Calculated properties

α-quartz SiO2(10-10) with 7.6 vicinal silanols per nm², reaction O-H* + InMe3 → O-InMe2* + CH4 (first ligand exchange), 1.31 nm² cell by transition-state theory on ωB97M-V//r²SCAN+rVV10 with a CCSD(T) cluster correction (remark: r2SCAN+rVV10 missed its lab check on barriers) => log₁₀ of the first-order rate constant for reaction from the adsorbed state, in s⁻¹, at 300 °C 7.7, log₁₀ of the first-order rate constant for reaction from the adsorbed state, in s⁻¹, at 400 °C 8.4